Relaxed structures from a DFT study of the gas-phase oxidative addition MoHCp(CO)2 + HCl → MoH2CpCl(CO)2

They can include metastable forms and fragments. Learned potentials proposed many of the starting structures.

A free molecule (7 C, 1 Cl, 7 H, 1 Mo and 2 O atoms, singlet), relaxed in ωB97X-D3(BJ):
18
pbc="F F F"
Mo 0.623 -0.339 0.054
C -1.289 0.171 -1.156
H -1.701 -0.498 -1.911
C -0.382 1.233 -1.4
H 0.079 1.46 -2.36
C -0.074 1.866 -0.17
H 0.59 2.717 -0.038
C -0.819 1.203 0.855
H -0.843 1.488 1.906
C -1.574 0.145 0.249
H -2.286 -0.507 0.752
C 0.33 -2.31 -0.5
O 0.17 -3.388 -0.808
C 0.574 -0.886 1.957
O 0.572 -1.183 3.062
Cl 2.194 -0.498 -1.823
H 1.925 0.555 0.612
H 1.908 -1.229 0.718

The reactants' complex (7 C, 1 Cl, 7 H, 1 Mo and 2 O atoms, singlet), relaxed in ωB97X-D3(BJ):
18
pbc="F F F"
Mo 0.419 -0.434 0.135
C -1.157 1.018 0.884
H -1.416 1.082 1.94
C -0.207 1.843 0.205
H 0.406 2.621 0.658
C -0.21 1.473 -1.163
H 0.427 1.9 -1.938
C -1.153 0.426 -1.349
H -1.406 -0.044 -2.299
C -1.753 0.145 -0.078
H -2.56 -0.561 0.112
C 0.413 -1.377 1.829
O 0.367 -1.893 2.861
C 0.172 -2.307 -0.454
O -0.019 -3.403 -0.753
H 1.652 0.047 1.221
Cl 2.588 -0.606 -1.249
H 3.436 0.072 -0.563
